Computed values

MoPt5 (P-62m) was studied in TM, where its density of states within about 0.2 eV of the Fermi level equals 1.193 states/eV per atom.
Within PBEsol, the barium silver iridium fluoride BaAg₂IrF₈ (P2/m) is found to have a magnetic moment of 0.1 μB per atom.
intermetallic Co₅In₂Ni (R3m) (ε_biax = -1% in the (101̄0) plane) was studied in HSE06, where its magnetic moment equals 1.3 μB per atom.
BaIn2SnO6 (R-3) was studied in DSH, where its calculated smallest direct gap equals 5.481 eV.
Within r2SCAN, BaSrAg2Au2Sn2Se8 (P2) (+2% biaxial strain in the (001) plane) is found to have an energy relative to the unstrained cell of 2.585 meV/atom and a mean in-plane stress, positive in tension of 0.743 GPa.
intermetallic ZrPt₆Ag (P4/mmm) (ε_biax = -2.4% in the (001) plane) was studied in MS-PBEl, where its volume equals 15 Å³ per atom.
the calcium magnesium oxide Ca₂MgO₃ (Immm) was studied in HSE06, where its formation energy equals -2.8 eV per atom.
IrSeF (P3m1) was studied in SCAN+rVV10, where its hole mass (harmonic mean over directions) equals 0.708 m_e.
delafossite CuScO2 (R-3m) was studied in mTASK, where its electron effective mass equals 0.71 electron masses.
the vanadium aluminum oxide V₂AlO₆ (C2/m) was studied in optPBE-vdW, where its magnetic moment equals 0.1 μB per atom.
intermetallic Ru₃Ni₇ (C2/m) was studied in r2SCAN, where its volume equals 12 Å³ per atom.
the indium palladium telluride InPd₆Te (P4/mmm) (under uniaxial strain of -1% in the [110] direction) was studied in r2SCAN, where its volume equals 16 Å³ per atom.
Within PBEsol, Zr2PtNiSi4 (Pm) is found to have a volume of 16 Å³ per atom.
strontium molybdate(IV) (SrMoO₃) (Imma) (ε_biax = +1.6% in the (001) plane) was studied in PBEsol+DMFT, where its largest lasting moment of a d shell in the paramagnet equals 0.539 μB, its largest instantaneous moment of a d shell equals 1.780 μB and its mass enhancement of the quasiparticles equals 1.558.
the lithium zirconium sulfide Li₄ZrS₄ (I4̄2m) was studied in OFR2, where its volume equals 21 Å³ per atom.
As₄GeS₈ (F4̄3m) (pressure: 4.5 GPa) was studied in rSCAN, where its onset of strong absorption (10 per μm) equals 1.866 eV, its reflectance at 589 nm equals 40.05 %, its refractive index at 589 nm equals 4.247, its extinction coefficient at 589 nm equals 0.897, its refractive index at 193 nm equals 1.716 and its extinction coefficient at 193 nm equals 2.199.
ordered In₀.₇₅Ga₀.₂₅P₀.₇₅Sb₀.₂₅ (Amm2) was studied in M08-HX, where its calculated smallest direct gap equals 2.937 eV.
Within LDA, In2MoO6 (I-42m) is found to have a bulk modulus of 159 GPa.
Within PET-OMat-S+D3(BJ) (machine-learned potential), copper metasilicate (CuSiO₃) (Pmma) (ε_biax = -1.6% in the (001) plane) (remark: not the ground state) is found to have an energy relative to the unstrained cell of 3.063 meV/atom and a mean in-plane stress, positive in tension of -2.666 GPa.
Within LDA, intermetallic RuCoNiAl₃ (P3̄m1) (P3̄m1 chemical order, 0% hetero-pairs) (remark: doubtful: it includes the strain energy of another functional's geometry) is found to have an energy relative to the P3m1 order of 1.209 meV/atom.
scheelite-type LuVO4 (I41/a) was studied in HSE06, where its calculated band gap equals 4.1 eV. Experiment gives LuVO4 (I41/amd) a band gap of 3.8 eV (single crystal).
GeH₃BCl₅PSn (P2₁/m) (pressure: 1 GPa) was studied in r²SCAN+rVV10, where its volume equals 23 Å³ per atom.
orthorhombic antiperovskite Ca₃SiO (Pnma) (under uniaxial strain of -1.5% in the [100] direction) was studied in PBEsol, where its energy relative to the unstrained cell equals 1.881 meV/atom and its uniaxial stress, positive in tension equals -1.898 GPa.
Within PET-OMat-S (machine-learned potential), intermetallic Ti₃TaCoAl₅ (P4mm) is found to have a formation energy of -0.4 eV per atom.